Si–N bond cleavage in Si(CH₃)₂(NH₂)-NHSiH₃ (SiCN cluster model) by HF with HCl in aqueous solution, 1 M pre-complexed etchant, +3 explicit H2O, associative route / LC-ωPBE-D3(BJ)/SMD//B3LYP-D4 (remark: this method missed its lab check; the change with temperature is unreliable; ωB97M-V's Si-N barriers are far below those from measured etch rates) / log₁₀(k_TST/s⁻¹) per bond (80 °C, [preassociated etchant] = 1 M): 7.2
surface reaction O₃_ads → O₂_ads + O_ads on Rh(111) with 9.9 × 10¹⁴ cm⁻² of preadsorbed CO, slab area 1.01 × 10⁻¹⁴ cm² per cell / rev-vdW-DF2 (remark: this method missed its lab check on clean surfaces' barriers; it may split as it lands) / forward barrier Ea,fwd, referenced to the adsorbed reactant: 0.00 eV
Zn(C₂H₅)₂ adsorbate on Ir(111) with a preadsorbed Me-amd density of 2.5 nm⁻², 1.61 nm² cell, Me-amd: N,N'-dimethylacetamidinate / rev-vdW-DF2 (remark: an adsorbed state may be short-lived) / Bader net charge Q_ads: 0.03 e / adsorption-induced work function change: 0.22 eV / maximum harmonic vibrational wavenumber of the adsorbate: 3049 1/cm
atomic H adsorbed on Al-terminated γ-TiAl(110) precovered with 4.4 N(CH3)2 per nm², 1.37 nm² cell / r²SCAN+rVV10//rev-vdW-DF2 (remark: the same calculation in rev-vdW-DF2 missed its lab check on clean surfaces; the slab's lower magnetic state isn't used) / E_f [reference species: H₂(g)]: -0.90 eV / ΔE_ads relative to the clean surface (positive = weaker adsorption): -0.26 eV
tantalum nitride in P-6m2, Br bound to the Ta vacancy / r²SCAN+rVV10 on rescaled r²SCAN geometries (remark: not checked against measurements; the small cell strains the interstitial, raising its energy) / log₁₀ cv for 50% Br trapping at 100 °C (cv in vacancies per host atom): -102.3 / log₁₀ cv for 50% Br trapping at 400 °C (cv in vacancies per host atom): -56.9 / log₁₀ cv for 50% Br trapping at 800 °C (cv in vacancies per host atom): -35.8
interstitially incorporated Ga in amorphous Mo₂C, relaxation started from the biggest holes in the network, averaged over sites / RPBE on r²SCAN geometries (remark: not checked against measurements; a learned potential made the glass) / incorporation energy with respect to bulk Ga: 1.28 eV
rutile tin dioxide, Tc_Sn, charge +1, spin 1, about C2h symmetry, nucleus: O with 1 Tc at 1.99 Å and 2 Sn at 2.09 to 2.10 Å, 1.99 Å from the atom with the most spin, mean of 2 alike / DD-PBE0 on HSE06 geometries / isotropic ¹⁷O HFCC: -1.89 MHz / axial component of the ¹⁷O hyperfine tensor, (A∥ − A_iso)/2: -4.49 MHz / oxygen-17 quadrupole coupling constant (QCC): 5.89 MHz / ∫(ρ↑ − ρ↓) dV over the atom's Voronoi cell: 0.085 electrons
diffusion of the interstitial F along the Σ5 (310)[001] symmetric tilt grain boundary in CsCl-type NiAl / RPBE (remark: not checked against measurements) / segregation energy of the defect from the NiAl lattice interior (negative = trapped at the boundary): -2.04 eV
amorphous oxide with a metal composition of In:Ga:Zn = 5:1:3, O atom (bonded to 1 In and 2 Zn; 2.78 Å from the defect) at two interstitial H from a split H2 (charge 0; as one H on metal and a hydroxyl; the metals nearest to either H are Zn at 1.7 Å, Zn at 2.0 Å, In at 2.5 Å, In at 2.6 Å and In at 2.6 Å) / HSE06 on r²SCAN geometries (remark: such values missed their lab check; a learned potential made the glass) / ¹⁷O NMR quadrupolar coupling parameter C_Q: 3.77 MHz
zinc-blende ZnS, Asᵢ / r²SCAN with HSE06 band edges (remark: a lower state may be missing; a further charge may be stable; the guest may have taken a host atom's site) / maximum stable charge state, q_max: 3 e
hydroxylated monoclinic HfO2(-111), with 2.3 terminal OH, 2.3 bridging OH and 2.3 H2O per nm², Si atom (in Cl4Si2; bonded to 3 Cl and Si) of reacted Si2Cl6 (split into Cl4Si2 (on O) and 2 × Cl (on Hf)), coverage 0.76 per nm² / r²SCAN on r²SCAN+rVV10 geometries (remark: other products may be lower) / ground-state Bader charge of Si: 2.06 e / Bader atomic charge q(Si) in the core-hole final state, hole charge counted: 1.37 e / extra electrons in the adsorbate's Bader volumes with the core hole relative to the ground state (overestimate of charge transfer): 0.18
H-terminated (111) face of diamond, one H on every top C atom, ordered monolayer of the alkyne C20H38 (C-H* + R-C≡CH → C-CH=CHR*, R = octadecyl) / r²SCAN+rVV10 on rev-vdW-DF2 geometries (remark: not checked against measurements; a small difference, which magnifies errors) / reaction energy ΔEr per molecule inserted into the monolayer (from 3.65 to 4.56 molecules/nm², negative if downhill): -3.0 eV / reaction energy ΔEr per molecule inserted into the monolayer (from 4.56 to 5.21 molecules/nm², negative if downhill): -2.9 eV
ZnO (space group P6_3mc) doped with 5.9×10²⁰ cm⁻³ of B replacing 1.39% of the Zn atoms, periodically doped with neutral impurities, r2SCAN cell parameters from before doping, excluding SOC / TASK on r²SCAN geometries (remark: not checked against measurements) / electron–dopant coupling strength (RMS matrix element × cell volume, Δk = 0.40 Å⁻¹, 0.54 eV from the CB edge): 84 eV Å³
uncharged aqueous species [Pd(C₂H₃O₂)₂(H₂O)₂], square planar, singlet, ligand bound by 2 carboxyl O; ligand, in any protonation state: acetate / ωB97M-V/SMD//B3LYP-D4 with no outer waters / orbital energy of the HOMO: -10.135 eV / lowest unoccupied MO energy (orbital may be spatially diffuse): -0.219 eV / ΔE_solv (continuum model): -60.0 kJ/mol / molecular dipole moment: 0.27 D
interstitially incorporated La in amorphous Cu₅₀Ta₅₀, relaxation started from the biggest holes in the network, averaged over sites / r2SCAN meta-GGA (remark: this method missed its lab check; a learned potential made the glass; other atoms move most in some hops; single hops understate the barrier to diffusion) / minimum single-hop barrier: 1.28 eV
tetragonal BaTiO3 in P4mm, Mn on Ba's site / DD-RSH-CAM (remark: the perfect host is probably unstable at 0 K; less sure for a partly filled d or f shell; this method missed its lab check) / donor level (0/+) above Ev: 2.25 eV / donor level (0/+) below Ec: 2.07 eV / acceptor level (-/0) above Ev: 3.56 eV / acceptor level (-/0) below Ec: 0.76 eV
alpha-gallium nitride, Fe_Ga–Beᵢ, charge q = +1, electron spin 2, symmetry ≈ Cs / r²SCAN on HSE06 geometries / total spin population on the Be atoms: -0.01 electrons / total spin population on the Fe atoms: 3.48 electrons / total spin population on the Ga atoms: 0.09 electrons / total spin population on the N atoms: 0.44 electrons
chlorine loss from adsorbed SiClI (SiClI* → SiI* + Cl*) on the Mo/Si-terminated (110) slab of tetragonal MoSi₂ / r²SCAN+rVV10//rev-vdW-DF2 (remark: the same calculation in rev-vdW-DF2 missed its lab check) / forward barrier Ea,fwd, referenced to the adsorbed reactant: 0.40 eV
a 4-atom Co cluster on α-cristobalite SiO2(101) with 4.9 Si-H per nm² / r²SCAN+rVV10 (remark: this method missed its lab check; reactions weren't searched for, so a lower one may exist) / energy difference E(surface bonds broken) − E(lowest intact form): -0.80 eV
H-terminated Ge(110) (one H per surface Ge atom), etch step (*Ge)(*GeH)2Ge• + Br2(g) → (*Ge)(*GeH)2GeBr + Br(g) (the dangling bond taking Br from Br2), simulation box with 1.36 nm² in-plane area / HSE06-D3(BJ)//r²SCAN+rVV10 (remark: not checked against measurements; its electronic state is in doubt) / energy required to desorb the volatile reaction product: 0.44 eV
aqueous deprotonation with ligand loss [ScCl₂(H₂O)₅]⁺ → [ScCl₂(OH)(H₂O)₃] + H₂O + H⁺ / ωB97M-V/SMD//B3LYP-D4 with 12 explicit outer waters (remark: this method missed its lab check; the method's mean absolute error on like measurements is 1.6 log units; a species may have a lower form) / pKa value at 25 °C: 6.1 / standard free energy of reaction (ΔG°_r, 25 °C): 34.6 kJ/mol
diamond cubic Si in Fd-3m, interstitial N, charge -1, no free-carrier scattering, 1e20 defects/cm³ / r²SCAN + T-matrix and Boltzmann transport (remark: this method missed its lab check on dopants that give free carriers; rough, as an atom is too loosely held to be harmonic; its structure depends on the supercell's size) / reduction in lattice thermal conductivity at 300 K: 39 % / thermal resistivity increment ΔW (300 K): 3.9 m K/kW
layered hexagonal (held flat) BeO with Zn on 41.7% of the cation sites, stress-free, one quasi-random Be28Zn20O48 cell / DFT-LDA (remark: not checked against measurements) / energy referenced to the wurtzite polymorph: 269.2 meV per formula unit
Al atom replacing Ni at the coincident-lattice interface between orthorhombic Pnma NiSi(010) and two graphene layers, substituting for Ni 0.9 Å from the interface plane, one solute atom per 1.13 nm², matched at 4:21 surface cells, rotated by 12.6°, graphene strained by 2.4% and 1% / r²SCAN+rVV10 (remark: not checked against measurements; an idealized interface, with no sites tried inside the graphene; the solute relaxes over 1 Å off that site) / E_seg relative to a substitutional site in bulk NiSi (negative if bound): -1.70 eV